{"formula": "pyrite-type OsO2", "xc": "DFT-r2SCAN", "closest Os–O contact distance [Å]": 2.00}
{"formula": "Rb4AgPu3S8", "sg": "R-3m", "xc": "r2SCAN+rVV10", "computed band-gap energy [eV]": 0.00}
{"formula": "Ce1 Cu1 Ge1", "sg": "P6_3/mmc", "xc": "DFT-r2SCAN", "real part of the relative permittivity at 633 nm": 0.84, "absorptive part ε2 of the complex permittivity for 633 nm light": 18}
{"formula": "In2 Nb1 Ti3", "sg": "P-3m1", "xc": "DFT-r2SCAN", "ρλ figure of merit along the worst transport axis [×10⁻¹⁶ Ω m²]": 20.9}
{"formula": "AgZnAl6", "sg": "Amm2", "xc": "DFT-r2SCAN", "ΔHf [eV atom⁻¹]": 0.04}
{"formula": "Ag1 As1 S1", "sg": "Pnma", "xc": "r2SCAN with spin–orbit coupling", "magnitude of the valence-band spin splitting [meV]": 0.00, "valence-band spin-splitting constant [eV Å]": 0.00, "conduction band spin-splitting energy [meV]": 0.00, "k-linear conduction-band spin-splitting coefficient [eV Å]": 0.00}
{"formula": "CsRbSrI4", "sg": "I4mm", "xc": "r2SCAN+rVV10", "principal component of the electric field gradient at the cesium site [×10²¹ V/m²]": -3.37, "asymmetry parameter of the electric field gradient at Cs": 0.00, "unsigned quadrupole coupling constant (QCC) of Cs [MHz]": 0.280, "Cs NQR frequency ν_NQR (highest line) [MHz]": 0.060, "principal component of the electric field gradient at the rubidium site [×10²¹ V/m²]": -1.67, "asymmetry parameter of the electric field gradient at Rb": 0.00}
{"formula": "Au1 In2 Pd8", "sg": "C2/m", "xc": "DFT-r2SCAN", "N(EF) including spin-orbit coupling [per eV per atom]": 0.41}
{"formula": "Ag1 O5 V1 Zr1", "sg": "C2/c", "xc": "DFT-r2SCAN", "principal component of the electric field gradient at the silver site [×10²¹ V/m²]": -10.8, "asymmetry parameter of the electric field gradient at Ag": 0.72, "principal component of the electric field gradient at the zirconium site [×10²¹ V/m²]": -15.0, "asymmetry parameter of the electric field gradient at Zr": 0.22, "unsigned quadrupole coupling constant (QCC) of Zr [MHz]": 64.0, "Zr NQR frequency ν_NQR (highest line) [MHz]": 19.0}
{"formula": "O9 Re2 Sm3", "sg": "P-1", "xc": "DFT-r2SCAN", "C24 [GPa]": 4.5, "C25 [GPa]": -3.2, "C26 [GPa]": 2.9, "C34 [GPa]": 5.5, "C35 [GPa]": 9.5, "C36 [GPa]": 3.5}
{"formula": "Mg2In", "sg": "P-62m", "xc": "DFT-r2SCAN", "unscreened free-carrier plasma energy ħω_p [eV]": 6.18, "smallest principal value of unscreened ħω_p [eV]": 5.50, "lowest plasmon energy [eV]": 11.61, "plasmonic quality factor −ε1/ε2 at 633 nm": 0.92, "solar-weighted absorptance of an optically thick sample [%]": 22, "luminous transmittance T_lum for a 10 nm thin film [%]": 11}
{"formula": "Au4 Sn3", "sg": "I-43d", "xc": "DFT-r2SCAN", "principal component of the electric field gradient at the tin site [×10²¹ V/m²]": 1.01, "asymmetry parameter of the electric field gradient at Sn": 0.00}
{"formula": "Al2 Br8 K1", "sg": "P-1", "xc": "r2SCAN+rVV10", "effective mass of holes in a direction inclined at 13° to [101] [mₑ]": 8.4, "effective mass of holes in a direction inclined at 24° to [10−1] [mₑ]": 8.6, "hole effective mass at 8° from the normal to the ac plane [mₑ]": 24}
{"formula": "N2 Si1 Ti3", "sg": "P6_3/mmc", "xc": "DFT-r2SCAN", "plasma frequency [eV]": 3.15, "root-mean-square Fermi velocity [×10⁵ m/s]": 3.33, "electrical resistivity times electron MFP [×10⁻¹⁶ Ω m²]": 17.4, "minimum plasma frequency [eV]": 2.99, "maximum Drude plasma frequency [eV]": 3.23, "ρλ product along the best axis [×10⁻¹⁶ Ω m²]": 15.9}
{"formula": "Ca1 Cu6 Sn2", "sg": "P4/mmm", "xc": "DFT-r2SCAN", "number of electrons in occupied 3d states per Cu atom": 9.8, "occupied Cu 3d band center relative to the Fermi level [eV]": -3.02, "number of electrons in occupied 5s states per Sn atom": 1.5, "occupied Sn 5s band center relative to the Fermi level [eV]": -7.84, "number of electrons in occupied 5p states per Sn atom": 3.5, "occupied Sn 5p band center relative to the Fermi level [eV]": -2.96}
{"formula": "β-BiAsO4", "xc": "DFT-r2SCAN", "principal component of the electric field gradient at the bismuth site [×10²¹ V/m²]": 7.26, "asymmetry parameter of the electric field gradient at Bi": 0.00, "unsigned quadrupole coupling constant (QCC) of Bi [MHz]": 74.1, "Bi NQR frequency ν_NQR (highest line) [MHz]": 12.3, "principal component of the electric field gradient at the arsenic site [×10²¹ V/m²]": 3.85, "asymmetry parameter of the electric field gradient at As": 0.00}
{"formula": "P1 Rb3 S4", "sg": "Pnma", "xc": "r2SCAN+rVV10 shifted to the HSE06 gap", "refractive index na at 589 nm": 1.97, "index of refraction along b at a wavelength of 589 nm": 1.98, "n (E ∥ c, λ = 589 nm)": 1.97}
{"formula": "C2 Ga1 Sn1 Ti4", "sg": "P-6m2", "xc": "DFT-r2SCAN", "plasma frequency [eV]": 3.73, "root-mean-square Fermi velocity [×10⁵ m/s]": 4.95, "electrical resistivity times electron MFP [×10⁻¹⁶ Ω m²]": 17.9, "minimum plasma frequency [eV]": 2.80, "maximum Drude plasma frequency [eV]": 4.12, "ρλ product along the best axis [×10⁻¹⁶ Ω m²]": 14.5}
{"formula": "hexagonal ErPdAl", "xc": "DFT-r2SCAN", "closest Pd–Al contact distance [Å]": 2.60, "closest Er–Pd contact distance [Å]": 2.91}
{"formula": "Na2 O7 Ru2", "sg": "C2/m", "xc": "DFT-HSE06", "computed band-gap energy [eV]": 2.28}
{"formula": "Br2 Ce1 Cl4 K2", "sg": "C2/m", "xc": "r2SCAN+rVV10", "VB1–VB2 splitting [eV]": 0.00}
{"formula": "LaFe3Al9", "sg": "C2/m", "xc": "DFT-r2SCAN", "bulk modulus [GPa]": 105}
{"formula": "Ba3OSeS", "sg": "P21/m", "xc": "r2SCAN+rVV10", "C44 [GPa]": 12.7, "C55 [GPa]": 10.1, "C66 [GPa]": 30.7, "C15 [GPa]": -6.6, "C25 [GPa]": -2.1, "C35 [GPa]": -2.9}
{"formula": "Ag1 In1 Se1 Te1", "sg": "I2_12_12_1", "xc": "r2SCAN+rVV10", "number of electrons in occupied 4d states per Ag atom": 9.9, "DOS-weighted average of E − E_VBM over occupied Ag 4d states [eV]": -3.54, "number of electrons in occupied 5s states per In atom": 1.1, "DOS-weighted average of E − E_VBM over occupied In 5s states [eV]": -6.18, "number of electrons in occupied 5p states per In atom": 1.6, "number of electrons in occupied 5s states per Te atom": 1.7}
{"formula": "O1 Zn1", "sg": "Pnma", "xc": "r2SCAN shifted to the HSE06 gap", "computed offset of the absorption onset above the band gap [eV]": 0.02, "optical absorption edge at 10 μm⁻¹ (direct transitions only) [eV]": 3.34, "direct absorption coefficient at 589 nm [per μm]": 0.00, "ideal solar cell efficiency for a 0.5 μm thick absorber with direct absorption only [%]": 10.5}
{"formula": "Ba2 Fe1 O5 Sc1", "sg": "Cmc2_1", "xc": "r2SCAN+U shifted to the HSE06 gap", "RI (long-wavelength limit)": 1.97, "clamped-ion dielectric permittivity ε(∞)": 3.88, "optical constant n at 589 nm": 2.01, "long-wavelength Δn": 0.062, "Δn at 589 nm": 0.069, "Abbe number": 29}
{"formula": "Cu1 Mg1 O7 P2", "sg": "P2_1/c", "xc": "DFT-r2SCAN", "energy above the ground-state hull [meV per atom]": 0.0, "atomization energy per atom [eV atom⁻¹]": 5.24, "crystallographic density Dx [g/cm^3]": 3.67}
{"formula": "Sb2S3", "sg": "C2/m", "xc": "r2SCAN+rVV10", "C46 [GPa]": 8.1}
{"formula": "C14H10Cl2N2O", "sg": "P-1", "xc": "r2SCAN+rVV10", "ΔHf [eV atom⁻¹]": -0.09}
{"formula": "Pd2MnIn", "sg": "Fm-3m", "xc": "DFT-r2SCAN", "bulk modulus [GPa]": 137}
{"formula": "O7 V3", "sg": "I4/mmm", "xc": "r2SCAN+U", "C11 [GPa]": 218, "C12 [GPa]": 115, "C13 [GPa]": 137, "C33 [GPa]": 389, "C44 [GPa]": 68.1, "C66 [GPa]": 64.9}
{"formula": "Ag2SbTe2", "sg": "P-1", "xc": "r2SCAN+rVV10", "closest Ag–Te contact distance [Å]": 2.74, "closest Sb–Te contact distance [Å]": 2.82, "closest Ag–Ag contact distance [Å]": 2.85}